Computed values

Al4GeSnO10 [Amm2]; mTASK; calculated band gap: 5.6 eV
HfCu2MgTe4 [I-42m, No. 121]; GGA-PBEsol; calculated smallest direct gap: 0.861 eV
Pb4SSe2Te [R3m, No. 160], -1.5% (11-20) biaxial strain; GGA-PBEsol; lowest optical phonon at the zone centre (negative if imaginary): 36.90 cm⁻¹
HgPd5 [Cmmm, No. 65], same cell size and shape as Pd5Zn; DFT-LDA; density of states within about 0.2 eV of the Fermi level: 1.157 states/eV per atom
Al3InP2As2 [Cm, No. 8]; HSE (remark: doubtful: it includes the strain energy of another functional's geometry); formation energy: -0.6 eV per atom
Cd2Mg2SSe3 [P3m1]; DFT-LDA (remark: without LO-TO splitting); highest zone-center phonon frequency: 359 cm⁻¹
ZnCoRuHf [F-43m, No. 216]; r²SCAN; volume: 14 Å³ per atom
Mg3BaO4 [Cmmm, No. 65]; vdW-DF-cx; volume: 13 Å³ per atom
AlCuTa2 [I4/mmm, No. 139]; SevenNet-l3i5 (machine-learned potential); shear modulus (Hill average): 46.36 GPa; Young's modulus (Hill average): 127.1 GPa; elastic constant C11: 193.7 GPa; elastic constant C12: 149.4 GPa; elastic constant C13: 141.3 GPa; elastic constant C33: 223.9 GPa
CoFeSrSi2 [I-4m2, No. 119]; PET-OMat-S (machine-learned potential) (remark: without LO-TO splitting); highest zone-center phonon frequency: 406 cm⁻¹
MgCd2HgS4 [Pm], +2.4% uniaxial strain along [001]; MS-PBEl; volume: 26 Å³ per atom
alpha-N [Pa-3]; r2SCAN+rVV10; volume: 19 Å³ per atom
Sn2Si3 [Imm2, No. 44]; HSE (remark: doubtful); calculated band gap: 0.3 eV
Pt2MoW [Pmmm, No. 47]; PET-OMat-S (machine-learned potential) (remark: without LO-TO splitting); highest zone-center phonon frequency: 189 cm⁻¹
Ca4AsSe2Cl [I4/mmm]; MVS (remark: doubtful); hole mass (harmonic mean over directions): 0.753 m_e
CaS2 [Immm, No. 71]; MACE-MPA-0 (machine-learned potential); formation energy: -1.3 eV per atom
Pd2Nb3 [I4/mmm, No. 139], -3% (001) biaxial strain; PET-OMat-S (machine-learned potential); lowest optical phonon at the zone centre (negative if imaginary): 79.43 cm⁻¹
Au2CaSrP2 [Imm2, No. 44]; PET-OMat-S (machine-learned potential); formation energy: -0.9 eV per atom
Sc2SSeTe [P2_1/m, No. 11]; rVV10; volume: 26 Å³ per atom
Ni2Nb [Immm, No. 71]; AM05; volume: 13 Å³ per atom
LaAgOSe [P4/nmm], +1% uniaxial strain along [001]; DD-RSH-CAM+SOC; calculated band gap: 2.5 eV
Al3NP2 [P63mc]; GGA-PBEsol (remark: doubtful: the gap is so narrow that the bands may be crossed or inverted); calculated smallest direct gap: 0.048 eV
ZnSiN2 [P3m1, No. 156], at 12 gigapascals; HSE; calculated band gap: 2.4 eV
Sr2RuAlO6 [Fm-3m], +1% biaxial strain in the (001) plane; HSE12s (remark: not the ground state; without LO-TO splitting); highest zone-center phonon frequency: 855 cm⁻¹